Calculated properties

Compound, Method, Remark, Result, experiment
scheelite calcium wolframate, GGA-PBE, -, E_f -2.66 eV per atom, formation enthalpy = -392.5 kcal/mol (298 K)
cattierite (cobalt disulphide), "HSE06+D3, Reuss's bound, as under hydrostatic pressure", near a switch in D3, B0 95 GPa, "bulk modulus = 118.3 GPa (cattierite, single crystal, linear P-V fit to 3.6 GPa, static compression)"